Calculated properties

Compound & Symmetry & System & Method & Remark & Result \\
\hline
211 MAX phase Nb$_{2}$AlC & - & neutral C interstitial, periodic cell with 32 atoms & vdW-DF-cx & - & density of states within about 0.4 eV of the Fermi level 0.382 states/eV per atom \\
Ga5AlN4P2 & P3m1 & O substituting for N (site 4 of 4), 25% O & PBEsol & - & density of states within about 0.4 eV of the Fermi level 0.131 states/eV per atom \\
Ba2NbTiO6 & P4/mmm & P substituting for O (next to 2 Ti), 1 in 24 & PBEsol & - & density of states within about 0.4 eV of the Fermi level 0.188 states/eV per atom \\
PtPdSi$_{2}$ & Pmn2$_{1}$ & Sb replacing Si (site 2 of 2), Sb doping level: 6.25% & r²SCAN & - & density of states within about 0.4 eV of the Fermi level 0.268 states/eV per atom \\
VWGe2Si2 & Amm2 & neutral Si-on-W antisite, 36-atom cell & r²SCAN & - & density of states within about 0.4 eV of the Fermi level 0.287 states/eV per atom \\
RhCo & R$\bar{3}$m & Au replacing Rh, 1 in every 16 substituted & PBE & - & density of states within about 0.4 eV of the Fermi level 1.359 states/eV per atom; spin polarisation near the Fermi level -35.14 %; largest spin moment on one atom 1.962 μB \\
Ca$_{3}$LaSi$_{8}$ & P$\bar{4}$m2 & Al replacing Si (site 1 of 4), Al doping level: 6.25% & PBE & - & density of states within about 0.4 eV of the Fermi level 0.316 states/eV per atom \\
fcc Ir & Fm-3m & neutral Ir vacancy, 27-atom cell & TPSS & - & density of states within about 0.4 eV of the Fermi level 1.019 states/eV per atom \\
HfPtSe3Te & Pm & I substituting for Se (site 1 of 3), 16.7% I & LDA & - & density of states within about 0.4 eV of the Fermi level 0.430 states/eV per atom \\
Mo3ReS8 & Pmm2 & point defect Se_S (site 4 of 4), 1 in 16 & GFN1-xTB (tight binding) & doubtful: it relaxed to a cell whose proportions differ from the given one's by over 8% & density of states within about 0.4 eV of the Fermi level 0.222 states/eV per atom \\
alpha-LiBi & - & Pb replacing Bi, 1 in every 16 substituted & r²SCAN & - & density of states within about 0.4 eV of the Fermi level 0.326 states/eV per atom \\
cubic Laves phase YNi$_{2}$ & - & - & PBE & - & density of states within about 0.4 eV of the Fermi level 0.715 states/eV per atom \\